Formula & Symmetry & Method & Remark & Result \\
\hline
tetragonal NiRh2O4 & - & r2SCAN+U & elastically unstable & elastic constant (C11) 254 GPa; elastic constant (C12) 142 GPa; elastic constant (C13) 191 GPa; elastic constant (C33) 233 GPa; elastic constant (C44) 52.9 GPa; elastic constant (C66) -4.5 GPa \\
Y4HfN5 (yttrium hafnium nitride) & I4, No. 79 & r2SCAN & - & elastic constant (C16) -3.2 GPa \\
RbCr(SO4)2 & P-3, No. 147 & r2SCAN+U & - & elastic constant (C11) 91.1 GPa; elastic constant (C12) 8.7 GPa; elastic constant (C13) 17.7 GPa; elastic constant (C33) 34.6 GPa; elastic constant (C44) 25.6 GPa; elastic constant (C14) 0.2 GPa \\
C16H12CuN8 & C2/c, No. 15 & r2SCAN+rVV10 & - & elastic constant (C11) 36.9 GPa; elastic constant (C12) 15.1 GPa; elastic constant (C13) 18.3 GPa; elastic constant (C22) 24.0 GPa; elastic constant (C23) 11.1 GPa; elastic constant (C33) 16.4 GPa \\